compound  symmetry  functional  absorption of a small sphere in water (400 to 700 nm) [μm²/μm³]  absorption of a small sphere in water (700 to 1350 nm) [μm²/μm³]
Mo2Ho2C3  No. 12  r2SCAN meta-GGA  19  5.8
Tc3W2Sc  No. 123  r2SCAN meta-GGA  6.7  2.8
ScIrAl  Pnma  r2SCAN meta-GGA  13  5.5
Sn2GaCoTe  No. 123  r2SCAN meta-GGA  6.3  1.5